We ran r2SCAN with HSE06 band edges on interstitial Cu in cubic Y2O3 (Ia-3) (with the pure elements as reservoirs) (remark: a lower state may be missing; not checked against measurements) and found that its energy of defect formation with the Fermi level at the gap centre is 2.26 eV and its equilibrium charge state for a mid-gap Fermi level is 1 e.
We ran PBEsol on Na2PdH2 (I4/mmm) (r2SCAN structure) and found that its ⟨v$_F$⟩ is 6.50 ×10⁵ m/s.
When an O atom (bonded to 2 Si at 1.64 Å with an angle of 133°; 2.9 Å from the defect's centre; 0.2 Å into the amorphous SiO2 from the interface) at a regular Si-Si bond with added F (charge +1; 1.2 Å into the Si from the interface) in a stack of nitrided SiO$_2$ on (001) silicon is calculated with HSE06 ΔSCF (remark: atoms' shifts narrowly missed their lab check; one small model of the interface), the change in the same atom's O 1s binding energy on introducing the defect is 0.81 eV.
When P6_3mc ZnO with a substitutional In_Zn concentration of 5.9×10²⁰ cm⁻³ (1.39% of Zn sites) (periodic array of neutral dopants, at the undoped r2SCAN lattice, no spin-orbit coupling) is calculated with LAK on r2SCAN geometries (remark: the same calculation in HSE06 missed its lab check), the m$_{opt}$,∥c (undoped host, RBA, matched electron concentration) is 0.389 m_0 and the rigid-band optical mass m*$_{opt}$ perpendicular to c of the undoped crystal at matched electron density is 0.403 m_0.
We ran ωB97X-D3(BJ) on gaseous InMe2(vinyl)⁺ (doublet, cation of: dimethyl(vinyl)indium) and found that its min. In-C distance (centre to ligand) is 2.071 Å, its maximum centre-to-ligand In–C distance is 2.566 Å, its smallest C–In–C valence angle is 95 degrees and its largest C–In–C bond angle is 165 degrees.
When an O atom (bonded to 3 In and 1 Ga; 3.65 Å from the defect) at interstitial H (charge +1; as a hydroxyl; nearest metals Ga at 2.5 Å, In at 2.7 Å, Ga at 2.9 Å, Ga at 3.2 Å and In at 3.2 Å) in amorphous In-Ga oxide (In:Ga = 3:1) is calculated with LAK on r2SCAN geometries (remark: such values missed their lab check; a learned potential made the glass), the C_Q (e²qQ/h) of ¹⁷O is -3.41 MHz.
We ran transition-state theory on optB88-vdW//r2SCAN+rVV10 on the reaction HfCp(NMe2)3 → C11H22HfN3* + H* (by C-H scission; HfCp(NMe2)3 = (cyclopentadienyl)tris(dimethylamido)hafnium) at a full inhibitor layer of trimethoxy(propyl)silane (bound by Si(nPr)(OMe)3 → SiC6H15O3* + ½ H2; 1.9 per nm²) on Ru (0001), bare (1.57 nm² cell, gas at 10 Pa) (remark: not checked against measurements; an unconfirmed saddle; assumes that the H is carried off; the inhibitors move aside, over an unknown barrier; with estimated vibrations) and found that its log10 of the net turnover frequency in s⁻¹ at 150 °C, neglecting competing reactions is -16.2, its log10 of the net turnover frequency in s⁻¹ at 250 °C, neglecting competing reactions is -14.5 and its log10 of the net turnover frequency in s⁻¹ at 350 °C, neglecting competing reactions is -13.2.
When the reaction Si-O + H2O → Si-OH + H-O of one molecule with one Si-O bond in FSG dielectric (SiOF) with [F] = 7 at.% (Si$_{36}$F$_8$O$_{68}$) (at one 1.62 Å bond picked for a low transition state, with the attacked Si bonded to 1 F and 3 O, and the leaving O to 2 Si at an angle of 135° to the bond) is calculated with transition-state theory on r2SCAN+rVV10 (remark: not checked against measurements; the glass is a bond-switching model; no tunnelling or back reaction), the log₁₀(k$_0$/s⁻¹) at 900 °C, with the zero-point term absorbed into the prefactor k$_0$ is 11.2.
We ran scalar-relativistic PBE0 on a pair of neutral I and Lu atoms in vacuum (lowest electronic state found, relative to the separate atoms) (remark: not checked against measurements) and found that its interatomic potential at 1.5 Å is 40.78 eV, its interatomic potential at 1.6 Å is 27.46 eV, its interatomic potential at 1.8 Å is 10.89 eV, its interatomic potential at 2 Å is 2.614 eV, its interatomic potential at 2.2 Å is -1.488 eV and its interatomic potential at 2.4 Å is -3.397 eV.
We ran HSE06 on r2SCAN geometries on an O atom (bonded to 1 Ga and 2 Zn; 3.61 Å from the defect) at interstitial H (charge -1; as a hydroxyl; nearest metals Zn at 2.5 Å, In at 2.6 Å, Zn at 2.6 Å, In at 3.0 Å and Zn at 3.0 Å) in low-density amorphous structure of InGaZnO$_4$ at 4.75 grams per cubic centimetre (remark: such values missed their lab check; a learned potential made the glass; it may ionize in a larger cell; metals trap two of the electrons, and in HSE06 such forms are almost never as stable as charge +1) and found that its C_Q (e²qQ/h) of ¹⁷O is 4.80 MHz.
When the removal of one surface atom as AlBr3(g) on initially bare NiAl(110), after adsorbing 4.3 Br per nm² (0.92 nm² cell) is calculated with RPBE//r2SCAN+rVV10 (remark: not checked against measurements; an upper bound), the energy cost of removal at the easiest site found, with any ligands abstracted from the surface is 1.56 eV.
We ran CCSD(T)//PBE0-D3(BJ) on the gas-phase reaction WCp2H2 + NH3 → WCpH2(NH2) + CpH (remark: not checked against measurements; the saddle lies below the separated products; the barrier from the reactants' complex may be much higher) and found that its ΔH^‡ at 298 K for one step, referenced to isolated reactants is 191.3 kJ mol⁻¹.
We ran r²SCAN on a substitutional Rh dopant (Rh$_{\mathrm{Ag}}$) in Ag (Fm$\bar{3}$m) (remark: the same calculation in PBEsol missed its lab check) and found that its relaxation volume is -4.7 Å^3, its slope of the defect formation energy versus biaxial strain in the (111) plane (tensile positive) is 33 meV/% and its formation energy change per unit tensile strain under [100] uniaxial stress is 4 meV/%.
When Cd-doped InP (F-43m, 3.1×10²⁰ cm⁻³, 1.56% of In sites substituted) (periodic array of neutral dopants, at the undoped r2SCAN+rVV10 lattice, no spin-orbit coupling) is calculated with r²SCAN (remark: the same calculation in HSE06 missed its lab check), the theoretical band gap change of the undoped host at the same hole concentration in a jellium background is 0.006 eV, the optical bandgap increase of the undoped host with as many holes in a homogeneous neutralizing background is 0.219 eV, the hole optical mass in the jellium-doped pure host at equal carrier density is 0.497 m_0 and the unscreened free-carrier plasma energy of the dopant-free host under p-type jellium doping to the same carrier concentration is 0.922 eV.
When an O atom (bonded to 2 In and 1 Ga; to 3 In and 1 Ga without the defect; 3.36 Å from the defect) at an O vacancy (charge +2; the missing O was bonded to 2 In and 2 Zn; nearest metals In at 2.2 Å, Zn at 2.2 Å, Zn at 2.2 Å, In at 2.3 Å and Zn at 3.6 Å) in amorphous oxide with a metal composition of In:Ga:Zn = 5:1:6 is calculated with r²SCAN (remark: not checked against measurements; a learned potential made the glass; includes a lasting rearrangement of the glass; without the cell's charged background, about 0.2 eV higher per unit of positive charge; with the core hole its sign may differ), the initial-state oxygen 1s core-electron binding energy minus its mean value in the film without defects is 0.07 eV and the O 1s BE shift (initial state only, same atom, defective minus pristine) is -0.37 eV.
When dissociative ionization of gaseous Fe(CO)(NO)$_2$ to Fe(CO)(NO)⁺ + NO + 2e⁻ by electron impact is calculated with ωB97M-V//ωB97X-D3(BJ) (remark: not checked against measurements; spin-contaminated; a ground state's spin is unsure), the 0 K thermochemical threshold energy is 8.94 eV.